DFT results

With transition-state theory on RPBE//r²SCAN+rVV10, we obtain for the reaction SiH3CH3(g) → SiH2CH3* + H* (dissociative adsorption) at the two atoms of one dimer (bare Ge and bare Ge) on clean germanium (001) 2×1 surface under an equibiaxial in-plane strain of −3.0% (2.41 nm² cell) (remark: r2SCAN+rVV10 missed its lab check on barriers) a log₁₀ of the rate of crossing the barrier from the gas, per free site, in s⁻¹, at p = 1 Torr and T = 300 °C of -5.8, a log₁₀ of the rate of crossing the barrier from the gas, per free site, in s⁻¹, at p = 1 Torr and T = 400 °C of -4.6 and a log₁₀ of the rate of crossing the barrier from the gas, per free site, in s⁻¹, at p = 1 Torr and T = 500 °C of -3.7. Calculations on the reaction SiHCl3(g) → SiCl3* + H* (dissociative adsorption) at the two atoms of one dimer (bare Si and bare Si) on hydrogen-passivated (2×1) reconstruction of the silicon (001) surface, outside the reaction site (2.36 nm² cell) with transition-state theory on r²SCAN+rVV10 (remark: this method missed its lab check on barriers) yield a log₁₀ of the rate of crossing the barrier from the gas, per free site, in s⁻¹, at p = 1 Torr and T = 400 °C of 1.0, a log₁₀ of the rate of crossing the barrier from the gas, per free site, in s⁻¹, at p = 1 Torr and T = 600 °C of 1.1, a log₁₀ of the rate of crossing the barrier from the gas, per free site, in s⁻¹, at p = 1 Torr and T = 800 °C of 1.2, a log₁₀ of the rate of crossing the barrier from the gas, per free site, in s⁻¹, at p = 1 Torr and T = 1000 °C of 1.4, a log10 k (s⁻¹) for barrier crossing from the adsorbed state, 400 °C of 9.7 and a log10 k (s⁻¹) for barrier crossing from the adsorbed state, 600 °C of 10.2. Calculations on the reaction PH3(g) → PH2* + H* (dissociative adsorption) at the two atoms of one dimer (bare Si and bare Si) on clean Si(001)-2×1 with one P atom just underneath the site (2.36 nm² cell) with transition-state theory on r²SCAN+rVV10 (remark: this method missed its lab check on barriers) yield a log₁₀ of the rate of crossing the barrier from the gas, per free site, in s⁻¹, at p = 1 Torr and T = 800 °C of 4.7 and a log₁₀ of the rate of crossing the barrier from the gas, per free site, in s⁻¹, at p = 1 Torr and T = 1000 °C of 4.4. Calculations on the reaction SiH2Cl2(g) → SiH2Cl* + Cl* (dissociative adsorption) at two bonded surface atoms (bare Ge and bare Ge) on H/Si(110) surface, H-covered everywhere but the reaction site (1.25 nm² cell) with transition-state theory on HSE06-D3(BJ)//r²SCAN+rVV10 with a ωB97M-V cluster correction (remark: r2SCAN+rVV10 missed its lab check on barriers) yield a log₁₀ of the rate of crossing the barrier from the gas, per free site, in s⁻¹, at p = 1 Torr and T = 400 °C of 0.5, a log₁₀ of the rate of crossing the barrier from the gas, per free site, in s⁻¹, at p = 1 Torr and T = 600 °C of 0.7, a log₁₀ of the rate of crossing the barrier from the gas, per free site, in s⁻¹, at p = 1 Torr and T = 800 °C of 0.8, a log₁₀ of the rate of crossing the barrier from the gas, per free site, in s⁻¹, at p = 1 Torr and T = 1000 °C of 1.0, a log10 k (s⁻¹) for barrier crossing from the adsorbed state, 400 °C of 8.2 and a log10 k (s⁻¹) for barrier crossing from the adsorbed state, 600 °C of 8.9. Calculations on the reaction O-SiH3* + N2O → O-SiH2(OH)* + N2 (oxidant's insertion; following O-H* + SiH3(NiPr2) → O-SiH3* + HNiPr2; the grafted Si is bonded to one O of the surface) on silanol-terminated SiO2(101) in the α-cristobalite structure, αOH = 4.9 OH/nm² (single silanols only) (1.63 nm² cell) with transition-state theory on ωB97M-V//r²SCAN+rVV10 (remark: not checked against measurements) yield a log₁₀ of the rate of crossing the barrier from the gas, per free site, in s⁻¹, at p = 1 Torr and T = 100 °C of -21.0, a log₁₀ of the rate of crossing the barrier from the gas, per free site, in s⁻¹, at p = 1 Torr and T = 200 °C of -15.8, a log₁₀ of the rate of crossing the barrier from the gas, per free site, in s⁻¹, at p = 1 Torr and T = 300 °C of -12.4, a log₁₀ of the rate of crossing the barrier from the gas, per free site, in s⁻¹, at p = 1 Torr and T = 400 °C of -10.0, a log10 k (s⁻¹) for barrier crossing from the adsorbed state, 100 °C of -15.0 and a log10 k (s⁻¹) for barrier crossing from the adsorbed state, 200 °C of -9.2. Calculations on the reaction N-H* + SiHCl3 → N-SiHCl2* + HCl (first ligand exchange) on β-Si3N4(0001) surface with 6.0 NH2/nm² and 6.0 NH/nm² (1.50 nm² cell) with transition-state theory on HSE06-D3(BJ)//r²SCAN+rVV10 (remark: r2SCAN+rVV10 missed its lab check on barriers; a lower path may exist) yield a log₁₀ of the rate of crossing the barrier from the gas, per free site, in s⁻¹, at p = 1 Torr and T = 300 °C of 4.3 and a log₁₀ of the rate of crossing the barrier from the gas, per free site, in s⁻¹, at p = 1 Torr and T = 400 °C of 3.8. Calculations on the ligand transfer O* + CF4 → O-CF3* + F*, which hands F to a top Hf atom (originally bonded to 6 O) on m-HfO2(-111), clean surface (1.31 nm² cell) with transition-state theory on HSE06-D3(BJ)//r²SCAN+rVV10 (remark: not checked against measurements) yield a log10 of the rate per vacant site in s⁻¹ for barrier crossing from the gas phase, 1 Torr and 150 °C of -21.8, a log10 of the rate per vacant site in s⁻¹ for barrier crossing from the gas phase, 1 Torr and 250 °C of -17.2, a log10 of the rate per vacant site in s⁻¹ for barrier crossing from the gas phase, 1 Torr and 350 °C of -14.0, a log10 k (k in s⁻¹) at 150 °C, starting from the adsorbed state of -14.2, a log10 k (k in s⁻¹) at 250 °C, starting from the adsorbed state of -9.2 and a log10 k (k in s⁻¹) at 350 °C, starting from the adsorbed state of -5.7. With transition-state theory on HSE06-D3(BJ)//r²SCAN+rVV10, we obtain for the reaction PH3(g) → PH2* + H* (dissociative adsorption; PH2 goes to the Si atom and H to the C atom) at an atom of a step's edge and a top atom bonded to it (bare Si and bare C) on otherwise H-covered 4H-SiC(000-1) with bilayer steps (2.62 nm² cell) (remark: r2SCAN+rVV10 missed its lab check on barriers) a log₁₀ of the rate of crossing the barrier from the gas, per free site, in s⁻¹, at p = 1 Torr and T = 1100 °C of 4.0, a log₁₀ of the rate of crossing the barrier from the gas, per free site, in s⁻¹, at p = 1 Torr and T = 1350 °C of 3.9, a log₁₀ of the rate of crossing the barrier from the gas, per free site, in s⁻¹, at p = 1 Torr and T = 1600 °C of 3.9, a log10 k (s⁻¹) for barrier crossing from the adsorbed state, 1100 °C of 11.2, a log10 k (s⁻¹) for barrier crossing from the adsorbed state, 1350 °C of 11.6 and a log10 k (s⁻¹) for barrier crossing from the adsorbed state, 1600 °C of 11.8.